First-principles data

cobalt aluminide (CoAl) [Pm-3m], freestanding 0.64-nm-diameter nanowire oriented along the [111] direction, 14 atoms per unit cell, composition Al7Co7 / RPBE on rescaled PBEsol geometries (remark: this method missed its lab check on elements' work functions) / electron work function 4.32 eV
interstitial O in amorphous Ga2O3, at a site where it rests at charge 0 as a peroxide ion, with O bonded to Ga at 1.97 Å, Ga at 2.01 Å, and O bonded to Ga at 1.88 Å, Ga at 2.12 Å / DFT-r2SCAN (remark: a learned potential made the glass; not checked against measurements, and a related check on crystals missed; a single hole may be bound too weakly; one site in one model) / E_CBM - E(−/0) 1.20 eV / E_CBM - E(2−/−) 1.96 eV / E(−/0) - E_VBM 1.30 eV / E(2−/−) - E_VBM 0.54 eV
Si (Fd-3m) doped with 0.463 at.% substitutional In (2.3×10²⁰ cm⁻³), periodically repeated neutral dopants, lattice constants fixed at the undoped r2SCAN values, no SOC / TASK on r2SCAN geometries (remark: not checked against measurements) / shift caused by doping in the lowest of the levels split from the top of the valence band -0.376 eV / spectral weight in the lowest-energy level arising from valence band edge splitting 12 % / dopant-induced energy shift of the second-lowest-lying state split from the valence-band edge 0.089 eV / spectral weight in the next-to-lowest level arising from valence band edge splitting 87 %
amorphous HfO2 with 6.7 OH per nm², C atom (bonded to 3 H and C) of intact adsorbed butanal, coverage 0.84 per nm² / PBEsol ΔSCF on r2SCAN+rVV10 geometries (remark: its lab check passed, but had no case like this; one small patch, and a learned potential made the glass; a bond of the surface opens) / C 1s binding energy (referenced to the vacuum level of the adsorbate-free surface, calibrated to one measured line) 289.63 eV
gas-phase dissociative ionization e⁻ + SeH(OiPr) → Se(OiPr)⁺ + H + 2 e⁻ / PBE0-D3(BJ)//ωB97X-D3(BJ) (remark: not checked against measurements) / thermochemical reaction threshold ΔE(0 K) 11.17 eV
H:Si0.5Ge0.5(100)-2×1 with one terminal H on each of the two atoms of every dimer, recoil ejection of SiH from the surface, COM kick to SiH along the outward normal, E_recoil = 8.318 eV, 3 Si-Ge bonds to slab, group's Si at depth 1.47 Å from topmost atom, A_cell = 1.22 nm², T = 0 K, one run / r2SCAN molecular dynamics / magnetization integrated over the atomic spheres of the SiH at 7.36 fs 0.00 Bohr magnetons / magnetization integrated over the atomic spheres of the SiH at 15.29 fs 0.00 Bohr magnetons / magnetization integrated over the atomic spheres of the SiH at 24.3 fs 0.01 Bohr magnetons / magnetization integrated over the atomic spheres of the SiH at 35.74 fs 0.01 Bohr magnetons / magnetization integrated over the atomic spheres of the SiH at 50.16 fs 0.01 Bohr magnetons / magnetization integrated over the atomic spheres of the SiH at 68.51 fs 0.13 Bohr magnetons
reaction in which H2O2 in water oxidizes the silicon–germanium bond of the SiGe model cluster SiF3-GeH3, stepwise oxidation mechanism, 3 additional explicit waters, etchant concentration 1 mol/L / LC-ωPBE-D3(BJ)/SMD//B3LYP-D4 (remark: this method missed its lab check; the change with temperature is unreliable; ωB97M-V's barriers for Ge and SiGe are far above those from measured etch rates) / log10 of the Eyring rate constant per bond (s⁻¹) at 80 °C and 1 M etchant -0.3
non-crystalline Ga-Zn oxide of metal composition Ga:Zn = 1:1, O atom (bonded to 2 Ga and 2 Zn; 2.77 Å from the defect) at an O vacancy holding one H (charge -1; as H on metal; the missing O was bonded to 2 Ga and 2 Zn; nearest metals Ga at 1.3 Å, Zn at 1.8 Å, Zn at 2.1 Å, Zn at 3.2 Å and Zn at 3.4 Å) / DFT-r2SCAN (remark: not checked against measurements; a learned potential made the glass; metals trap two of the electrons, and in HSE06 such forms are almost never as stable as charge +1; without the cell's charged background, about 0.2 eV higher per unit of positive charge; with the core hole its sign may differ) / ΔE_B(O 1s, initial state) with respect to the pristine-film O average 0.29 eV / O 1s binding energy shift without final-state effects, relative to the same atom in the absence of the defect 0.15 eV
non-crystalline In–Ga–Zn oxide with [In]:[Ga]:[Zn] = 2:1:1, O atom (neighbours Ga at 1.85 Å (which has 5 O), In at 2.08 Å (6 O), In at 2.13 Å (6 O)), pristine, quenched model 2 / HSE06 ΔSCF on r2SCAN geometries (remark: not checked against measurements; a learned potential made the glass) / O 1s BE shift vs. mean O BE of the defect-free film -0.75 eV
reaction SiH2SiH2* → 2 SiH2* on Si-terminated hexagonal MoSi2(10-11) / harmonic transition-state theory on RPBE//rev-vdW-DF2 (remark: the saddle has no imaginary mode on a rigid slab) / 200 °C forward rate constant, log10(k/s⁻¹) 10.3 / 300 °C forward rate constant, log10(k/s⁻¹) 10.9 / 400 °C forward rate constant, log10(k/s⁻¹) 11.2 / log₁₀(k_−1/s⁻¹), reverse step, per site with θ = 1 for each reacting adsorbate, T = 300 °C 6.9
rutile germanium dioxide, Y substitutional on Ge, -1 charge state, 1 × 10²⁰ defects per cm³, excluding scattering by free carriers, isotropic average / r2SCAN + T-matrix and Boltzmann transport (remark: this method missed its lab check on dopants that give free carriers; the defect's scattering is probably a little low; rough, as an atom is too loosely held to be harmonic) / lattice thermal conductivity suppression (1 − κ_L/κ_L,0) at 300 K 25 % / thermal resistivity increment ΔW (300 K) 6.1 m K/kW
gas-phase reaction Zn(NMe2)2 → ZnH(NMe2) + MeN=CH2 / transition-state theory on r2SCAN-D4//PBE0-D3(BJ) (remark: not checked against measurements) / log10 of the high-pressure-limit rate constant in s⁻¹ at 200 °C -4.5 / log10 of the high-pressure-limit rate constant in s⁻¹ at 300 °C -1.2 / log10 of the high-pressure-limit rate constant in s⁻¹ at 400 °C 1.0
an intermediate of the gas-phase ligand exchange CuI + AlCl3 → CuCl + AlCl2I, singlet, with both the old and the new bonds / r2SCAN-D4//ωB97X-D3(BJ) (remark: not checked against measurements) / ΔH(298 K) relative to separated reactants -158.4 kJ mol⁻¹
(0001)-oriented wurtzite Al0.67Sc0.33N between short-circuited nitrogen-terminated VN(111) electrodes, 8 cation layers, ordered alloy whose minority cations form zigzag chains, rocksalt VN pseudomorphic to the film, single ferroelectric domain, abrupt junctions / r2SCAN+rVV10 (remark: not checked against measurements) / lower principal value of the electrode's lattice-mismatch strain when fitted to the film (positive if stretched) -2.7 % / higher principal epitaxial strain of the electrode on the film (tensile positive) -2.3 %
bare Mo(110), tricarbonyl(trimethylenemethane)ruthenium adsorbed on a full inhibitor layer of 3-hexyne (bound by hexyne → C6H9* + ½ H2; 3.3 per nm²), 1.54 nm² cell, gas at 10 Pa / transition-state theory on rev-vdW-DF2//r2SCAN+rVV10 (remark: not checked against measurements; with estimated vibrations) / log10(equilibrium coverage) of the molecularly adsorbed species at 250 °C, as a fraction of sites and with reactions neglected -10.4
non-crystalline In–Ga–Zn oxide with [In]:[Ga]:[Zn] = 3:1:1, O atom (bonded to 3 In; 3.25 Å from the defect) at interstitial H (charge -1; as H on metal; nearest metals In at 1.8 Å, Ga at 1.8 Å, In at 3.1 Å, Ga at 3.1 Å and In at 3.4 Å) / HSE06 on r2SCAN geometries (remark: such values missed their lab check; a learned potential made the glass; usually not the lowest form at this charge) / C_Q(¹⁷O) 5.88 MHz
gas-phase reaction Al(acac)I2 → Al(CH3)I2 + CH3C(O)CHCO, acac: acetylacetonate / ωB97M(2)//PBE0-D3(BJ) (remark: the same calculation in ωB97M-V missed its lab check on main-group barriers; the saddle lies below the separated products; a bond opens before this saddle, over an unknown barrier) / ΔH‡(298 K), single step 284.7 kJ mol⁻¹
bare RuO2(110), reaction aniline → C6H6N* + H* (by C-H scission), 1.18 nm² cell, gas at 10 Pa / transition-state theory on optB88-vdW//r2SCAN+rVV10 (remark: r2SCAN+rVV10 missed its lab check on sticking probabilities; its electronic state is in doubt; r2SCAN+rVV10's magnetism here may be an artefact; with estimated vibrations) / Arrhenius activation energy for reaction from the adsorbed state (250 °C) 0.55 eV / log k (base 10, k in s⁻¹) for the surface reaction from the adsorbed state at 250 °C 7.5 / log k_b (base 10, backward reaction, s⁻¹) at 250 °C 7.9 / log10 of the site-normalized forward reaction rate in s⁻¹ at 250 °C, treating the reaction as irreversible 4.4
an isolated pair of neutral Cd and Hg atoms, lowest electronic state found, spin-unrestricted / scalar-relativistic LDA (remark: unlike r2SCAN's) / N_α − N_β at R = 1.5 Å 0.00
gaseous CuH2⁺, singlet, rearranged, cation of: copper dihydride / ωB97X-D3(BJ) / harmonic vibrational frequency of mode 1 of 3 (ascending order) 711 cm⁻¹ / harmonic vibrational frequency of mode 2 of 3 (ascending order) 1075 cm⁻¹ / harmonic vibrational frequency of mode 3 of 3 (ascending order) 3892 cm⁻¹
CdMo6S8 [R-3] / DFT-r2SCAN / a_hex 9.432 Å / lattice parameter c (hexagonal setting) 10.831 Å
layered Ruddlesden-Popper perovskite Sr2ZrO4, (001) film at -2% biaxial strain, space group Pbca, the ideal Ruddlesden-Popper cell's axes a ≤ b, single domain at 0 K and fixed strain / DFT-PBEsol (remark: not checked against measurements) / smallest principal value of the zero-frequency dielectric tensor 15.1 / middle eigenvalue of ε_static 24.6 / static relative permittivity ε_r (maximum principal value) 34.9
aluminum nitride (AlN) [P63mc], wurtzite phase, under uniaxial tensile stress in the [2-1-10] direction / DFT-r2SCAN / [0001] lateral strain at a longitudinal tensile strain of 15% -4.2 % / [0001] lateral strain at a longitudinal tensile strain of 16.5% -5.4 % / [0001] lateral strain at a longitudinal tensile strain of 17% -6.0 % / [0001] lateral strain at a longitudinal tensile strain of 17.5% -6.5 % / [0001] lateral strain at a longitudinal tensile strain of 17.8% -7.7 %
bare amorphous Al2O3, surface Al atom (bonded to 3 O; 0.5 Å below the surface's top heavy atom) / r2SCAN+rVV10 (remark: one small patch, and a learned potential made the glass) / smallest bond length d(Al–O) 1.67 Å / longest Al-O bond distance 1.76 Å
gaseous AcOtBu⁺, doublet, cation of: tert-butyl acetate / ωB97X-D3(BJ) / minimum C-H bond length 1.098 Å / r_max(C–H) 1.103 Å / shortest carbon–carbon bond length 1.503 Å / longest C–C bond distance 1.517 Å / minimum C-O bond length 1.261 Å / r_max(C–O) 1.565 Å
cassiterite (tin dioxide), Ca substitutional on Sn, charge -2, defect conc. 1E20 cm-3, w/o free-carrier scattering / r2SCAN + T-matrix and Boltzmann transport (remark: this method missed its lab check on dopants that give free carriers; the defect's scattering is probably a little low) / mean phonon scattering rate at 1.5 THz due solely to defect-induced IFC changes 0.74 ns⁻¹ / mean phonon scattering rate at 2 THz due solely to defect-induced IFC changes 4.7 ns⁻¹ / mean phonon scattering rate at 3 THz due solely to defect-induced IFC changes 52 ns⁻¹ / mean phonon scattering rate at 4 THz due solely to defect-induced IFC changes 61 ns⁻¹ / mean phonon scattering rate at 6 THz due solely to defect-induced IFC changes 100 ns⁻¹ / mean phonon scattering rate at 8 THz due solely to defect-induced IFC changes 92 ns⁻¹
NbAu2 [P6/mmm], r2SCAN structure / HSE06 + Boltzmann transport with a constant relaxation time (remark: the same calculation in r2SCAN missed its lab check on Hall coefficients for a constant mean free path; the lattice has imaginary phonons at 295 K in one or more functionals; a component's sign depends on the scattering that is assumed; so anisotropic that a polycrystal's value can lie far from the mean) / weak-field ordinary Hall coefficient at 295 K with the magnetic field along the a axis 1.15 ×10⁻¹⁰ m³/C / initial slope dρ_H/dB of the ordinary Hall resistivity at 295 K for B ∥ c (negative if electron-like) 25.4 ×10⁻¹⁰ m³/C / ordinary R_H at 295 K (low-field limit, directional average, negative if electron-like) 9.23 ×10⁻¹⁰ m³/C
Ru(0001) with one hcp-bound O atom per four top-layer Ru atoms (2×2 periodicity), C atom (bonded to H, 2 C and Ru; C-C 1.42 to 1.51 Å, C-Ru 2.21 Å; one of 3 alike) of intact adsorbed (benzene)(1,3-cyclohexadiene)ruthenium, surface coverage 0.99 nm⁻² / PBEsol ΔSCF on r2SCAN+rVV10 geometries (remark: not checked against measurements; the hole is probably overscreened in this small cell) / core-level C 1s binding-energy shift (relative to C bonded to H, 2 C and Ru in gaseous Ru(C6H6)(chd), 1.43, 1.52 and 2.16 Å from its heavy neighbours, after adding the adsorbate-free surface's work function) 0.01 eV
O vacancy capturing one H in amorphous In-Zn-O (In:Zn = 1:2), mean across sites / DFT-r2SCAN (remark: a learned potential made the glass; not checked against measurements; the RPA puts such levels lower in energy; some of its traps are shallow in r2SCAN, and may ionise in a larger cell) / E_CBM - E(−/+) -1.16 eV / E_CBM − ε(+1/-1), with any energy-lowering hop made in each charge state -1.20 eV
amorphous InGaZnO4 (cooled at 3 K/ps), In atom (bonded to 6 O; 2.81 Å from the defect) at interstitial H (charge +1; as a hydroxyl; nearest metals In at 2.3 Å, Zn at 2.4 Å, Zn at 2.4 Å, Ga at 2.7 Å and In at 2.8 Å) / HSE06 on r2SCAN geometries (remark: such values missed their lab check, which had only other elements; a learned potential made the glass; includes a lasting rearrangement of the glass) / C_Q (e²qQ/h) of ¹¹⁵In -157 MHz
quartz (silica) [P3221], F-H pair (F(O)–H(i)), charge -1, spin 1/2, about C1 symmetry, nucleus: O with 2 Si at 1.60 to 1.66 Å, 1.66 Å from the atom with the most spin / r2SCAN on HSE06 geometries (remark: this charge is never the stable one; in a test radical the isotropic part was over 25% off the all-electron value) / isotropic ¹⁷O hyperfine constant A_iso -58.0 MHz / electron–nuclear dipolar coupling constant T for ¹⁷O (A∥ = A_iso + 2T) -14.3 MHz
bare TiN(100) slab, reaction [C2H2N3]* + MoO2Cl2 → Cl* + [C2H2N3]MoO2Cl* at a full inhibitor layer of 1,2,4-triazole (bound by triazole → C2H2N3* + ½ H2; 5.6 per nm²), 1.78 nm² periodic slab, gas held at 10 Pa / transition-state theory on r2SCAN+rVV10 (remark: not checked against measurements; from a constrained structure, not a true saddle; the final products' energy is unknown; with estimated vibrations) / log10 of the site-normalized net reaction rate in s⁻¹ at 250 °C, with competing channels neglected -36.5 / log10 of the site-normalized net reaction rate in s⁻¹ at 400 °C, with competing channels neglected -28.9 / log10 of the site-normalized net reaction rate in s⁻¹ at 550 °C, with competing channels neglected -23.9